| compound | symmetry | method | result |
|---|---|---|---|
| orthorhombic AuZnIn2 | Amm2 | r²SCAN | N(E_F) 0.30 per eV per atom |
| monoclinic Mn2Pd3Cu2 | C2/m | r²SCAN | average Bader volume of Mn 11.1 Å³; average Bader volume of Pd 16.9 Å³; average Bader volume of Cu 12.2 Å³ |
| RhPdCuIn | F-43m | r²SCAN | Bader partial charge averaged over Rh sites -0.49 e; Bader partial charge averaged over Pd sites -0.44 e; Bader partial charge averaged over Cu sites 0.18 e; Bader partial charge averaged over In sites 0.74 e |
| tetragonal HfNi2B2 | I4/mmm | r²SCAN | Ni quadrupolar coupling magnitude 2.06 MHz; highest NQR transition frequency for Ni 1.03 MHz; V_zz(B) -0.21 ×10²¹ V/m²; electric field gradient asymmetry η at the boron nucleus 0.00; B quadrupolar coupling magnitude 0.210 MHz; highest NQR transition frequency for B 0.105 MHz |